Task: estimate the r²SCAN+rVV10//rev-vdW-DF2 result for the reaction CH3OH* → CH3* + OH* on Mo(110) precovered with 2.9 (CH3)3CN per nm² (1.75 nm² cell) (remark: the same calculation in rev-vdW-DF2 missed its lab check on clean surfaces' barriers; a structure isn't fully relaxed; a lower path, on which other bonds change too, may exist; the clean surface's cell may differ in width).
Answer: coverage-induced shift of the transition-state energy from its clean-surface value, both relative to the gas phase 0.35 eV

Task: estimate the RPBE//rev-vdW-DF2 result for the step BH3* → BH2* + H* on hfac-precovered Rh(111) (1.3 hfac/nm²) (1.57 nm² cell, hfac: hexafluoroacetylacetonate) (remark: the clean surface's cell may differ in width).
Answer: coverage-induced shift of the transition-state energy from its clean-surface value, both relative to the gas phase 0.07 eV

Q: What does rev-vdW-DF2 give for the reaction N2H4* → 2 NH2* on Ru(10-15) precovered with 1.2 chd per nm² (1.69 nm² cell, chd: 1,3-cyclohexadiene) (remark: this method missed its lab check on clean surfaces' barriers; the clean surface's cell may differ in width)?
A: The coverage-induced shift of the transition-state energy from its clean-surface value, both relative to the gas phase is 0.34 eV.

Task: estimate the r²SCAN+rVV10//rev-vdW-DF2 result for the reaction Ir(CH2CHCH2)3* + O* → Ir(CH2CHCH2)2(CH2CHCH)* + OH* on Ir(111) precovered with 5.0 O per nm² (1.61 nm² cell) (remark: the same calculation in rev-vdW-DF2 missed its lab check on clean surfaces' barriers; the barrier may be too high, as the path starts above the reactants' lowest state; the clean surface's cell may differ in width; it binds differently on the clean surface).
Answer: coverage-induced shift of the transition-state energy from its clean-surface value, both relative to the gas phase 0.67 eV

Q: What does optB88-vdW//rev-vdW-DF2 give for dissociation of adsorbed SiHCl3 into SiCl3* and H* on Si-terminated MoSi2(112) (tetragonal phase) bearing 1.8 C6H6 per nm² (1.65 nm² cell) (remark: the same calculation in rev-vdW-DF2 missed its lab check on clean surfaces' barriers; only an estimate, as no saddle converged; the clean surface's cell may differ in width)?
A: The coverage-induced shift of the transition-state energy from its clean-surface value, both relative to the gas phase is -0.25 eV.

Task: estimate the r²SCAN+rVV10//rev-vdW-DF2 result for the reaction SiHCl3* → SiCl3* + H* on Si-terminated Mo3Si(110) precovered with 3.7 PF3 per nm² (1.35 nm² cell) (remark: the same calculation in rev-vdW-DF2 missed its lab check on clean surfaces' barriers; it binds differently on the clean surface; the clean surface's value is doubtful).
Answer: coverage-induced shift of the transition-state energy from its clean-surface value, both relative to the gas phase 0.37 eV